When a two-dimensional crystal of lead dibromide is calculated with r2SCAN+rVV10, the valence band maximum below the vacuum level is 7.3 eV.

When orthorhombic ordered Ba₀.₅Sr₀.₅ZrO₃ in Pmma (superlattice with 2/2 periodicity) is calculated with DFT (PBE), the mass density is 5.633 g/cm^3, the average nearest-neighbor distance is 2.262 Å, the a-axis lattice constant is 5.948 Å, the length of lattice vector b is 4.202 Å, the unit cell dimension c is 11.87 Å and the mean separation ⟨d⟩ between barium and its 12 closest neighbors is 2.990 Å.

When monoclinic ordered Sn₀.₅Si₀.₂₅Ge₀.₂₅ in P2/c (superlattice with 2/2 periodicity) is calculated with DFT (r2SCAN), the mass density is 4.993 g/cm^3, the average nearest-neighbor distance is 2.573 Å, the a-axis lattice constant is 7.532 Å, the length of lattice vector b is 8.544 Å, the unit cell dimension c is 7.399 Å and the β (conventional cell) is 109.2 °.

When CaMgAsI in Pmm2 is calculated with DFT (PBEsol), the formation energy is -0.9 eV/atom.

When tetragonal CaPbSn₂F₄I₄ in P4mm (superlattice with 1/1 periodicity) is calculated with rev-vdW-DF2, the computed energy gap is 1.7 eV.

When trigonal ordered Cd₀.₂₅Hg₀.₂₅Zn₀.₅Se in P3m1 (superlattice with 1/1 periodicity) is calculated with mBJ, the mh* (harmonic average over directions) is 0.429 m0.

We ran AM05 on TiNbSiGe in Pmm2 and found that its N(E) within ~0.4 eV of EF is 0.576 states/eV per atom.

When a two-dimensional crystal of Sb₂Se₂Te is calculated with PBE+D3(BJ) (remark: doubtful), the CBM depth below vacuum is 4.2 eV.